{"compound": "AuIn", "space_group": "Pm-3m", "method": "r²SCAN+rVV10", "electronic DOS in a window of about ±0.2 eV centered on the Fermi energy [states/eV per atom]": 0.399, "⟨v_F⟩ [10⁵ m/s]": 11.83}
{"compound": "Ga2AlAs3", "space_group": "P-3m1", "method": "rSCAN", "electronic DOS in a window of about ±0.2 eV centered on the Fermi energy [states/eV per atom]": 0.467}
{"compound": "Heusler TiFe2Sn", "system": "+5.4% shear, axes [001] and [110]", "method": "LDA", "electronic DOS in a window of about ±0.2 eV centered on the Fermi energy [states/eV per atom]": 0.232, "⟨v_F⟩ [10⁵ m/s]": 1.611, "energy relative to the unstrained structure [meV atom⁻¹]": 14.17, "tangential stress [GPa]": 6.521}
{"compound": "Fe3CoNi2", "space_group": "Pmmm", "method": "GGA-PBEsol", "electronic DOS in a window of about ±0.2 eV centered on the Fermi energy [states/eV per atom]": 0.955, "spin polarisation in the vicinity of the Fermi level [%]": -32.29, "G_VRH [GPa]": 86.75, "VRH Young's modulus [GPa]": 227.2, "maximum local spin moment [μ_B]": 2.562, "Poisson's ratio (Voigt–Reuss–Hill average)": 0.309}
{"compound": "SrCaPt2Ga", "space_group": "Imm2", "method": "HSEsol", "electronic DOS in a window of about ±0.2 eV centered on the Fermi energy [states/eV per atom]": 0.280}
{"compound": "anti-CdI2-type Ti2O", "system": "-1% [1-100] uniaxial strain", "method": "HSE06", "electronic DOS in a window of about ±0.2 eV centered on the Fermi energy [states/eV per atom]": 0.246, "⟨v_F⟩ [10⁵ m/s]": 5.360, "energy relative to the unstrained structure [meV atom⁻¹]": 1.069, "stress along the uniaxial loading direction (positive for tension) [GPa]": -3.063}
{"compound": "NbWSSe3", "space_group": "P3m1", "system": "-1.6% equibiaxial strain in (0001)", "method": "HSEsol", "electronic DOS in a window of about ±0.2 eV centered on the Fermi energy [states/eV per atom]": 0.398}
{"compound": "YLuZr", "space_group": "P3m1", "method": "HSE06", "electronic DOS in a window of about ±0.2 eV centered on the Fermi energy [states/eV per atom]": 1.146, "⟨v_F⟩ [10⁵ m/s]": 2.537}
{"compound": "VMoS4", "space_group": "Pm", "method": "r²SCAN+D3(BJ)", "electronic DOS in a window of about ±0.2 eV centered on the Fermi energy [states/eV per atom]": 0.457}
{"compound": "TiCd2", "space_group": "P4/nmm", "method": "r²SCAN", "remark": "doubtful", "electronic DOS in a window of about ±0.2 eV centered on the Fermi energy [states/eV per atom]": 0.599}
{"compound": "ZrTiCSe", "space_group": "P-6m2", "method": "HSE06", "electronic DOS in a window of about ±0.2 eV centered on the Fermi energy [states/eV per atom]": 0.203}
{"compound": "Mg4ZnCu3", "space_group": "P4/mmm", "method": "r²SCAN", "electronic DOS in a window of about ±0.2 eV centered on the Fermi energy [states/eV per atom]": 0.255}
{"compound": "AgNi2AlO4", "space_group": "I-42m", "system": "in the unit cell of AgZn2AlO4", "method": "GGA-PBEsol", "electronic DOS in a window of about ±0.2 eV centered on the Fermi energy [states/eV per atom]": 0.369, "spin polarisation in the vicinity of the Fermi level [%]": -98.31, "maximum local spin moment [μ_B]": 1.500}
{"compound": "Nb4VC2N3", "space_group": "P-6m2", "method": "r²SCAN+SOC", "electronic DOS in a window of about ±0.2 eV centered on the Fermi energy [states/eV per atom]": 0.479}
{"compound": "Ti2TaAl3", "space_group": "Cmmm", "method": "HISS", "electronic DOS in a window of about ±0.2 eV centered on the Fermi energy [states/eV per atom]": 0.446}
{"compound": "YTaB4", "space_group": "P6/mmm", "system": "in the unit cell of YVB4", "method": "optB88-vdW", "electronic DOS in a window of about ±0.2 eV centered on the Fermi energy [states/eV per atom]": 0.142}
{"compound": "Y3Au2Ga", "space_group": "P4/mmm", "system": "uniaxial [100] strain of +1.5%, laterally clamped", "method": "GGA-PBEsol", "electronic DOS in a window of about ±0.2 eV centered on the Fermi energy [states/eV per atom]": 0.592, "energy relative to the unstrained structure [meV atom⁻¹]": 2.071, "stress along the uniaxial loading direction (positive for tension) [GPa]": 1.758}
{"compound": "BaSrSb", "space_group": "P4/nmm", "method": "WC", "electronic DOS in a window of about ±0.2 eV centered on the Fermi energy [states/eV per atom]": 1.380}
{"compound": "MnAu2Ga", "space_group": "Fm-3m", "system": "-1.2% [110] uniaxial strain", "method": "r²SCAN+rVV10", "electronic DOS in a window of about ±0.2 eV centered on the Fermi energy [states/eV per atom]": 0.357, "⟨v_F⟩ [10⁵ m/s]": 9.344, "spin polarisation in the vicinity of the Fermi level [%]": -21.90, "maximum local spin moment [μ_B]": 4.202}
{"compound": "CoAl2", "space_group": "Fm-3m", "system": "in the unit cell of PtAl2", "method": "vdW-DF-C09", "electronic DOS in a window of about ±0.2 eV centered on the Fermi energy [states/eV per atom]": 0.736, "⟨v_F⟩ [10⁵ m/s]": 5.037, "maximum local spin moment [μ_B]": 0.000}
{"compound": "PdTe2", "space_group": "P-3m1", "system": "uniaxial [11-20] strain of +2%, laterally clamped", "method": "MS1", "electronic DOS in a window of about ±0.2 eV centered on the Fermi energy [states/eV per atom]": 0.461, "⟨v_F⟩ [10⁵ m/s]": 6.598, "energy relative to the unstrained structure [meV atom⁻¹]": 3.565, "stress along the uniaxial loading direction (positive for tension) [GPa]": 2.476}
{"compound": "RuPtAl2", "space_group": "P4/mmm", "method": "HSE06", "electronic DOS in a window of about ±0.2 eV centered on the Fermi energy [states/eV per atom]": 0.117}
{"compound": "SnCdSeTe", "space_group": "Pmc2_1", "system": "in the unit cell of SnGeSeTe", "method": "r²SCAN+rVV10", "electronic DOS in a window of about ±0.2 eV centered on the Fermi energy [states/eV per atom]": 0.126}
{"compound": "ScCu4In", "space_group": "F-43m", "system": "+0.8% uniaxial strain along [001]", "method": "r²SCAN", "electronic DOS in a window of about ±0.2 eV centered on the Fermi energy [states/eV per atom]": 0.098, "energy relative to the unstrained structure [meV atom⁻¹]": 0.417, "stress along the uniaxial loading direction (positive for tension) [GPa]": 1.168}